compound, symmetry, method, electronic density of states at the Fermi level N(E_F) [per eV per atom]
Fe2RhPd3, Cmmm, DFT (r2SCAN), 0.51
Sr3CuZn3, C2/m, DFT (r2SCAN), 0.70
orthorhombic CuHfS5Sn2, "Cmc2_1, orthorhombic", DFT (r2SCAN), 0.42
Ta2Co3Au2, R-3m, DFT (r2SCAN), 0.47
tetragonal B2MgRh5Zr2, "P4/mbm, tetragonal", DFT (r2SCAN), 0.31
rhombohedral C2SnTi4, "R-3m, rhombohedral", DFT (r2SCAN), 0.46
Mg2Ir2Ge3, C2/m, DFT (r2SCAN), 0.26
monoclinic GaTe5Y5, "C2/m, monoclinic", r2SCAN+rVV10, 0.11